Calculated properties

Task: estimate the DFT-HSE06 result for a freestanding sheet of CrBr2 (C2/m) (4 layers) (remark: not the ground state; doubtful: the step to a band edge, which was taken from another method's bands, may not hold here).
Answer: electron affinity 3.66 eV